First-principles data

Sc<sub>2</sub>AlGe<sub>2</sub> (P4/mbm, #127) by DFT-r2SCAN → states at the Fermi level 0.36 per eV per atom